r2SCAN run on LuScV3O8 (Cm) (remark: doubtful: the cell and its end members may not have kept one structure) finished: energy relative to the composition-weighted average of Sc2V3O8 and Lu2V3O8 in their C2/m forms = 3.942 meV per atom